Formula	Case	Method	Remark	Electric quadrupole coupling constant C_Q of the O-17 nucleus [MHz]	EFG tensor asymmetry
low-density a-InGaZnO4 (ρ = 4.75 g/cm³)	O atom (neighbours Ga at 1.84 Å (which has 4 O), Ga at 1.90 Å (4 O), In at 2.11 Å (4 O); 2.3 Å from the defect) at an O vacancy (charge +2; the missing O was bonded to 1 In and 2 Ga; nearest metals In at 2.5 Å, Ga at 2.6 Å, Ga at 2.8 Å, Zn at 3.3 Å and Zn at 3.3 Å)	HSE06 on r²SCAN geometries	such values missed their lab check; a learned potential made the glass	6.46	0.20